Simulation summary

[B3LYP-D4/C-PCM with no outer waters] [Ta(NCS)(OH)4(H2O)] species in an aqueous medium, distorted octahedral, singlet, ligand bound by 1 N; ligand, in any protonation state: thiocyanate: d(Ta–N_ligand) = 2.156 Å, shortest Ta–O(hydroxide) distance = 1.913 Å, length of the longest tantalum–hydroxide bond = 1.942 Å, Ta–O(water) bond distance = 2.289 Å